First-principles data

Ra4AsBr4 in C2/m by r2SCAN+rVV10 => E_form -1.95 eV/atom
Cu2HfTeSeS in C2/m by r²SCAN => E_form -0.81 eV/atom
monoclinic Ca4NiZn intermetallic in C2/c, no. 15 by r²SCAN => E_form -0.06 eV/atom
monoclinic strontium palladium fluoride (SrPd2F6) in C2/m, no. 12 by r2SCAN+rVV10 => E_form -2.25 eV/atom
monoclinic niobium boride (NbB3) in C2/c, no. 15 by r²SCAN => E_form -0.52 eV/atom
rhombohedral Sn3PoS8 in R-3m, no. 166 by r2SCAN+rVV10 => E_form -0.39 eV/atom
WRh2Pd in Pmmn by r²SCAN => E_form -0.18 eV/atom
tetragonal Zr5Bi4 intermetallic in I4/m, no. 87 by r2SCAN+rVV10 => E_form -0.41 eV/atom